amorphous InGaZnO4, O atom (bonded to 2 In, 1 Ga and 1 Zn; 2.98 Å from the defect) at an O vacancy holding one H (charge +1; as H on metal; the missing O was bonded to 2 Ga and 1 Zn; nearest metals Ga at 1.8 Å, Zn at 1.8 Å, Ga at 2.9 Å, Zn at 3.8 Å and Ga at 3.9 Å) by r2SCAN meta-GGA (remark: such values missed their lab check; a learned potential made the glass) -> electric quadrupole coupling constant C_Q of the O-17 nucleus 3.32 MHz, η (EFG) 0.51
cubic aluminum arsenide, vanadium at the Al position, neutral charge state, spin moment 2 μ_B, defect density 1×10²⁰ cm⁻³ by HSE06 (partly with r²SCAN force constants) + T-matrix and Boltzmann transport (remark: the same calculation in r2SCAN missed its lab check; leaves out scattering by the defect's spin or reorientation) -> mean phonon scattering rate at 0.5 THz due solely to defect-induced IFC changes 0.012 ns⁻¹, mean phonon scattering rate at 1 THz due solely to defect-induced IFC changes 0.21 ns⁻¹, mean phonon scattering rate at 1.5 THz due solely to defect-induced IFC changes 1.3 ns⁻¹, mean phonon scattering rate at 2 THz due solely to defect-induced IFC changes 5.3 ns⁻¹, mean phonon scattering rate at 3 THz due solely to defect-induced IFC changes 28 ns⁻¹, mean phonon scattering rate at 4 THz due solely to defect-induced IFC changes 19 ns⁻¹
c-silicon, F_i-F_i associate, charge 0, C2h symmetry, atom: the other of the defect's two F, with 2 Si as neighbours by r2SCAN meta-GGA (remark: further local modes may be missing) -> Einstein frequency along the stiffest axis (all other atoms fixed) 470 cm⁻¹, ν̃_E (intermediate-stiffness axis, all other atoms fixed) 375 cm⁻¹, lowest principal Einstein frequency of the atom with the rest of the lattice held fixed 147 cm⁻¹
amorphous In-Zn oxide (In:Zn = 1:2), O atom (bonded to 1 In and 3 Zn; to 2 In and 2 Zn without the defect; 3.37 Å from the defect) at an O vacancy holding one H (charge -1; as H on metal; the missing O was bonded to 1 In and 2 Zn; nearest metals Zn at 1.8 Å, Zn at 2.0 Å, In at 2.2 Å, In at 3.2 Å and Zn at 3.3 Å) by HSE06 on r²SCAN geometries (remark: such values missed their lab check; a learned potential made the glass; it may ionize in a larger cell; metals trap two of the electrons, and in HSE06 such forms are almost never as stable as charge +1) -> electric quadrupole coupling constant C_Q of the O-17 nucleus 2.13 MHz
gas-phase dissociative ionization e⁻ + SiH2(iBu) → SiH(iBu) + H⁺ + 2 e⁻ by r²SCAN-D4//ωB97X-D3(BJ) (remark: not checked against measurements) -> thermodynamic energy threshold E_thr at 0 K 16.72 eV
•Si≡C3 defect near the Al2O3/4H-SiC(0001) interface, 0.8 Å into the 4H-SiC from interface 1, the Si face, (0001), of 4H-SiC against Al2O3, total charge 0, reaction: Si• + H2O → Si-OH + H by RPBE (remark: one path at one site in one model; an end point may not be fully relaxed; the path dips below its end; more than one step, with one saddle converged; not checked against measurements) -> E_TS − E_FS 0.27 eV
bromine–gold neutral-atom pair in isolation, lowest electronic state found, classical scattering, repulsive part of the potential, vs. center-of-mass energy by scalar-relativistic PBE0 (remark: not checked against measurements) -> cross section for momentum transfer at an energy of 100 eV 4.92 Å², cross section for momentum transfer at an energy of 300 eV 3.25 Å², cross section for momentum transfer at an energy of 1000 eV 1.87 Å², cross section for momentum transfer at an energy of 3000 eV 1.03 Å²
CH2CHCCHCHCHC* → CHCHCCHCHCHC* + H* on Rh(111) by r²SCAN+rVV10//rev-vdW-DF2 (remark: the same calculation in rev-vdW-DF2 missed its lab check; the slab's lower magnetic state isn't used) -> activation barrier relative to the adsorbed reactant 0.39 eV
wurtzite Al0.67Sc0.33N(0001) capacitor with short-circuited Al(111) electrodes, 8 cation planes thick, ordered alloy with zigzag chains of the rarer cation, fcc Al strained to fit the film, abrupt single-domain model, with 1/3 N removed for each outermost cation at its top interface, polarized away from the top interface by RPBE on r²SCAN+rVV10 geometries (remark: the same calculation in HSE06 missed its lab check) -> Φ_n (P pointing away from the interface) 0.66 eV, conduction-band offset from the electrode Fermi level (P toward the interface) 0.98 eV, hole barrier Φ_h at the interface with negative bound polarization charge 2.31 eV, p-type Schottky barrier with polarisation pointing towards the interface 1.99 eV
alpha-gallium nitride, As_N, charge +1, spin 1/2, about C1 symmetry, nucleus: Ga with 4 N at 1.96 to 1.97 Å, 3.27 Å from the atom with the most spin by r²SCAN on HSE06 geometries (remark: the isotropic part lacks core polarization; in a test radical the isotropic part was over 25% off the all-electron value) -> isotropic hyperfine parameter a(⁶⁹Ga) -18.2 MHz, axial hyperfine coupling constant b of ⁶⁹Ga (with A∥ = a + 2b) 1.24 MHz
[Ta(C6H5O)(OH)4(H2O)] dissolved in water, octahedral, singlet, ligand bound by 1 phenolic O; ligand, in any protonation state: phenolate by B3LYP-D4/C-PCM with no outer waters -> bond distance d(O–H) for the H with the most positive atomic charge 0.972 Å, zero-point energy (ZPE) 444.1 kJ mol⁻¹, coordination number of the Ta center 6
amorphous Ga-Zn-O with Ga:Zn = 1:2, Zn atom (with a share of the trapped electrons; neighbours O at 2.05, 2.14 and 2.14 Å; nearest metal Ga at 2.46 Å; 2.31 Å from the defect) at interstitial H (charge -1; as a hydroxyl; nearest metals Ga at 2.3 Å, Zn at 2.3 Å, Zn at 2.4 Å, Zn at 2.6 Å and Zn at 2.7 Å) by r2SCAN meta-GGA (remark: a learned potential made the glass; metals trap two of the electrons, and in HSE06 such forms are almost never as stable as charge +1; includes a lasting rearrangement of the glass) -> defect-induced increase in the s-electron population of the atom's sphere 0.07
the reaction RuOF* → RuO* + F* on Ru(0001) precovered with 13.8 Zn per nm², 1.02 nm² cell by optB88-vdW//rev-vdW-DF2 (remark: this method puts whole depositions too far uphill; the surface itself rearranges) -> ΔE_rxn (species adsorbed separately) -0.58 eV
the gas-phase ion-pair formation e⁻ + BH(NEt2) → B(NEt2)⁺ + H⁻ + e⁻ by r²SCAN-D4//ωB97X-D3(BJ) (remark: not checked against measurements) -> thermodynamic energy threshold E_thr at 0 K 10.10 eV
PtAl (space group P213), free-standing 0.42 nm diameter [111] nanowire, 8 atoms per repeat, as Al4Pt4 by PBEsol on rescaled r²SCAN geometries (remark: partly reconstructed from the ideal cut) -> smearing-broadened DOS(E_F) for an in-gap Fermi level 0.0018 states/(eV atom)
Si dangling bond (backed by three C) with added SH near the interface of SiO2 on the polar faces of 4H-SiC, 0.8 Å into the 4H-SiC from its (0001) silicon-face interface with SiO2 (interface 1) by HISS (remark: one site in one model; the site was built around H, so may be tight; a lower structure may be missing; the passivant also bonds to other atoms; not checked against measurements) -> SH-radical binding energy (bound if >0), q = 0 before and after binding 1.71 eV, binding energy (positive if bound) relative to a free SH radical (Fermi level at mid-gap of 4H-SiC) 1.56 eV, binding energy (positive if bound) relative to a free SH radical (Fermi level at the CBM of 4H-SiC) 1.58 eV